Calculated properties

We ran r2SCAN on Ti4CoBi2 (space group I4/mcm) and found that its average atomic basin volume of titanium from Bader analysis is 12.3 Å^3, its average atomic basin volume of cobalt from Bader analysis is 17.4 Å^3 and its average atomic basin volume of bismuth from Bader analysis is 34.1 Å^3.
We ran r2SCAN on La2GaGe3 (space group Pmm2) and found that its average atomic basin volume of lanthanum from Bader analysis is 23.7 Å^3, its average atomic basin volume of gallium from Bader analysis is 21.8 Å^3 and its average atomic basin volume of germanium from Bader analysis is 24.6 Å^3.
When Ir3PtGe4 (space group Pm) is calculated with r2SCAN, the average atomic basin volume of iridium from Bader analysis is 18.6 Å^3, the average atomic basin volume of platinum from Bader analysis is 19.0 Å^3 and the average atomic basin volume of germanium from Bader analysis is 12.9 Å^3.
We ran r2SCAN on Ta$_{5}$Pd$_{2}$ (space group I4/mmm) and found that its average atomic basin volume of tantalum from Bader analysis is 16.9 Å^3 and its average atomic basin volume of palladium from Bader analysis is 17.6 Å^3.
We ran r2SCAN on Y$_{2}$RhZn$_{2}$ (space group C2/c) and found that its average atomic basin volume of yttrium from Bader analysis is 16.9 Å^3, its average atomic basin volume of rhodium from Bader analysis is 27.1 Å^3 and its average atomic basin volume of zinc from Bader analysis is 20.8 Å^3.
When SrAu3Si2 (space group C2/m) is calculated with r2SCAN, the average atomic basin volume of strontium from Bader analysis is 18.2 Å^3, the average atomic basin volume of gold from Bader analysis is 23.6 Å^3 and the average atomic basin volume of silicon from Bader analysis is 15.9 Å^3.
When Cs$_{2}$V$_{4}$O$_{9}$ (space group P4$_{2}$/m) is calculated with r²SCAN+U, the average atomic basin volume of cesium from Bader analysis is 34.8 Å^3, the average atomic basin volume of vanadium from Bader analysis is 8.1 Å^3 and the average atomic basin volume of oxygen from Bader analysis is 16.6 Å^3.
When Cs$_{2}$KPmCl$_{6}$ (space group P2$_{1}$/c) is calculated with r²SCAN+rVV10, the average atomic basin volume of cesium from Bader analysis is 40.2 Å^3, the average atomic basin volume of potassium from Bader analysis is 20.1 Å^3, the average atomic basin volume of promethium from Bader analysis is 17.6 Å^3 and the average atomic basin volume of chlorine from Bader analysis is 37.4 Å^3.